Computed values

NiAs-type CrSb (space group P63/mmc) by PBE → DOS near EF (about ±0.2 eV) 0.523 states/eV per atom, spin polarisation near the Fermi level 58.29 %, max. atomic spin moment ms 3.467 Bohr magnetons [experiment: ordered moment 2.7 μB (B8_1 (NiAs type), for Cr, given as 2S, below Neel point, neutron diffraction)]
In3Pb (space group Cmmm), on the lattice of In3Ga by r2SCAN → theoretical energy band gap 0.00 eV
Co3Ni3PdZn (space group No. 99), -0.5% (110) biaxial strain by PBEsol → strain along the (110) plane normal 0.610 %
InGa2N3 (space group I-4m2) by PBEsol → unit-cell edge length a 3.282 angstrom, unit-cell edge length c 14.07 angstrom, mass density 6.488 g/cm³, average nearest-neighbour interatomic distance 1.990 angstrom, distance from nitrogen to the closest atom in its first coordination shell 1.960 angstrom, maximum distance from N to its first-shell neighbors 2.133 angstrom